| crystal | symmetry | system | functional | computed band gap [eV] |
|---|---|---|---|---|
| Ag3P11 | Cm | at 3 GPa | PBEsol | 0.56 |